## (10-11)-oriented 2H-metallic silver surface, 6.6 Å film
r2SCAN meta-GGA results
work function Φ: 4.36 eV
measured: Ag (Fm-3m): work function = 4.6 eV

## Zr4PtCu, (100) film, about 10 Å thick, with Hf for the outermost Zr
HSE06 hybrid DFT results
work function Φ: 3.42 eV

## (010)-oriented monoclinic HfNb2MoC4 surface (C2/m, no. 12), 4.7 Å film
r²SCAN+SOC results
work function Φ: 3.94 eV

## CaNi2Ga (P63/mmc), (10-10) surface, 7.1 Å film
HSE06 hybrid DFT results
work function Φ: 3.30 eV

## W5Mo (P4/mmm), (110) surface, 8.9 Å film
r2SCAN meta-GGA results
work function Φ: 4.87 eV

## (001)-oriented orthorhombic Mn3P surface (Cmcm, no. 63), 6.9 Å film
DFT (PBEsol) results
remark: not the ground state; doubtful
work function Φ: 4.46 eV

## (001)-oriented monoclinic Ag2Te2Se surface (C2/m, no. 12), 17.1 Å film
DFT-LDA results
work function Φ: 5.51 eV

## (001)-oriented cubic CaAlF6 surface (Fm-3m, no. 225), 12.1 Å film
r²SCAN+D4 results
work function Φ: 9.69 eV

## Sc2Ni3Zn (P63/mmc), (10-10) surface, 8.6 Å film
HSE06 hybrid DFT results
work function Φ: 3.35 eV

## ScMnSi, thin film exposing the (100) face, about 8 Å thick (on the ordered crystal's own axes), with V for the outermost Mn
r2SCAN meta-GGA results
remark: doubtful
work function Φ: 3.99 eV

## Rh2Co3Ni (P3m1), (11-20) surface, 5.1 Å film
HSE06 hybrid DFT results
remark: doubtful
work function Φ: 4.35 eV

## (010)-oriented orthorhombic Sc3Cu surface (Pnma, no. 62), 4.3 Å film
r2SCAN meta-GGA results
work function Φ: 3.05 eV

## (100)-oriented orthorhombic TaNi5 surface (Cmmm, no. 65), 3.6 Å film
DFT (PBEsol) results
work function Φ: 4.78 eV

## Hf2Zr3C5 (C2/m), (100) surface, 9.5 Å film
DFT (PBEsol) results
work function Φ: 3.59 eV

## (10-10)-oriented trigonal HfZr2Ru3 surface (P-3m1, no. 164), 7.9 Å film
DFT (PBEsol) results
work function Φ: 3.65 eV

## (001)-oriented monoclinic Y2Zr2N3 surface (C2/m, no. 12), 16.6 Å film
HSE06 hybrid DFT results
work function Φ: 3.63 eV

## Nb6CN2, (10-10) film, about 9 Å thick (on the ordered crystal's own axes), with Ti for the outermost Nb
optPBE-vdW results
work function Φ: 3.32 eV

## (100)-oriented tetragonal La2Pt2In surface (P4/mbm, no. 127), 11.8 Å film
r2SCAN meta-GGA results
work function Φ: 2.64 eV

## Rh4NiZn (C2/m), (100) surface, 13.0 Å film
r2SCAN meta-GGA results
work function Φ: 5.00 eV

## (010)-oriented monoclinic Ba6NO3F2 surface (C2/m, no. 12), 17.6 Å film
vdW-DF3-opt2 results
work function Φ: 2.46 eV

## (100)-oriented monoclinic Ca3PdZn8 surface (C2/m, no. 12), 4.4 Å film
DFT (PBEsol) results
work function Φ: 3.40 eV

## AuAl (Pnma), (100) surface, 6.2 Å film
HSE06 hybrid DFT results
work function Φ: 4.32 eV

## RhPtPd2Ga2, thin film exposing the (110) face, about 7 Å thick (on the ordered crystal's own axes)
HSE06 hybrid DFT results
work function Φ: 4.63 eV

## (11-20)-oriented hexagonal Ti2PBi surface (P63/mmc, no. 194), 7.3 Å film
vdW-DF2 results
work function Φ: 4.27 eV